{"formula": "Cs2PtAuF6", "sg": "Fm-3m", "xc": "TPSS", "remark": "doubtful: it includes the strain energy of another functional's geometry", "ΔHf [eV atom⁻¹]": -1.65}
{"formula": "hexagonal intermetallic LuNi3Al2", "sg": "P6/mmm", "xc": "PBE", "ΔHf [eV atom⁻¹]": -0.60}
{"formula": "rhombohedral ordered LiTa0.5Nb0.5O3", "sg": "R-3", "xc": "r²SCAN", "remark": "doubtful: it includes the strain energy of another functional's geometry", "ΔHf [eV atom⁻¹]": -2.82}
{"formula": "Cs2Ge2Br3I3", "sg": "Pmmm", "xc": "PET-OMat-S (machine-learned potential)", "ΔHf [eV atom⁻¹]": -1.08}
{"formula": "WNbS3Se", "sg": "P3m1", "xc": "PBE+D3(BJ)", "ΔHf [eV atom⁻¹]": -0.96}
{"formula": "orthorhombic europium strontium tin phosphide (Eu2Sr3Sn2P6)", "sg": "Pbam", "xc": "PBE+U", "ΔHf [eV atom⁻¹]": -0.87}
{"formula": "PbCuH4", "sg": "P4/mmm", "xc": "SCAN", "remark": "doubtful: it includes the strain energy of another functional's geometry", "ΔHf [eV atom⁻¹]": 0.52}
{"formula": "orthorhombic tantalum niobium tungsten carbide (Ta2Nb2WC5)", "sg": "Imm2", "xc": "PBE", "ΔHf [eV atom⁻¹]": -0.47}
{"formula": "monoclinic intermetallic Au9InSn2", "sg": "P2", "xc": "r²SCAN", "ΔHf [eV atom⁻¹]": -0.04}
{"formula": "CoRuPt2Ni4", "sg": "Pmmm", "xc": "SevenNet-l3i5 (machine-learned potential)", "ΔHf [eV atom⁻¹]": -0.02}
{"formula": "rhombohedral GaSbSe2Te", "sg": "R3m", "xc": "r²SCAN+D3(BJ)", "remark": "doubtful: it includes the strain energy of another functional's geometry", "ΔHf [eV atom⁻¹]": -0.27}
{"formula": "rhombohedral ordered Zr0.8Hf0.2O2", "sg": "R-3m", "xc": "PBEsol", "ΔHf [eV atom⁻¹]": -3.48}
{"formula": "trigonal NbW2CN2", "sg": "P3m1", "xc": "PBEsol", "ΔHf [eV atom⁻¹]": -0.19}
{"formula": "orthorhombic intermetallic PtNi5", "sg": "Cmmm", "case": "spins ferromagnetic", "xc": "TPSS", "remark": "doubtful: it includes the strain energy of another functional's geometry", "ΔHf [eV atom⁻¹]": -0.03}
{"formula": "tetragonal intermetallic TiWAgCu", "sg": "P4mm", "xc": "LDA", "remark": "doubtful: it includes the strain energy of another functional's geometry", "ΔHf [eV atom⁻¹]": 0.20}
{"formula": "cubic elpasolite K2NaCrF6", "xc": "PBE", "ΔHf [eV atom⁻¹]": -2.84}